Simulation summary

crystal; system; theory; remark; result
vacant O site near the interface of SiO2 on Si3N4; a-Si3N4 side, 0.2 Å from interface 1, site with 2 Si nearest neighbors; DFT-HSE06; "one site in one model; one charge is only metastable; the glass itself may hold the carrier; the defect moves or rebonds away from this site; not converged with the cell's size; this method missed its lab check"; "trap energy E_T − E_V for the +2/0 transition, with respect to the a-Si3N4 valence band -0.19 eV; CTL (+2/0) depth below the a-Si3N4 CBM 4.64 eV; trap energy E_T − E_V for the +2/0 transition, with respect to the a-SiO2 valence band 2.23 eV; CTL (+2/0) depth below the a-SiO2 CBM 5.25 eV"
an N vacancy near the interface of Si3N4 on the polar faces of Al0.25Ga0.75N; 5.8 Å into the Al0.25Ga0.75N from interface 2, the N face, (000-1), of Al0.25Ga0.75N against Si3N4, at a site bonded to 2 Al + 2 Ga; DFT-HSE06; "one site in one model; this method missed its lab check"; "trap energy E_T − E_V for the +2/+1 transition, with respect to the a-Si3N4 valence band 0.51 eV; CTL (+2/+1) depth below the a-Si3N4 CBM 3.93 eV; defect transition level (+1/0) above E_V of Al0.25Ga0.75N 3.69 eV; energy from the +1/0 defect transition level up to the Al0.25Ga0.75N CBM 0.03 eV; trap energy E_T − E_V for the +1/0 transition, with respect to the a-Si3N4 valence band 3.29 eV; CTL (+1/0) depth below the a-Si3N4 CBM 1.15 eV"